Within PBEsol ΔSCF on r²SCAN+rVV10 geometries, a V atom (in Cl2OV; bonded to O and 2 Cl, and to 3 O of the surface) of the adsorbed product of the step O-H* + VOCl3 → O-VOCl2* + HCl on hydroxyl-covered (0001) face of alpha-Al₂O₃ bearing 15.3 bridged OH groups per square nanometre (at a coverage of 0.73/nm²) (remark: not checked against measurements; the product may have lower forms; less sure, as electrons probably drifted into a level that the hole pulls down; less sure for a transition metal in a compound) is found to have a core-level V 2p3/2 binding-energy shift (relative to V bonded to O and 3 Cl in gaseous VOCl3) of -3.36 eV.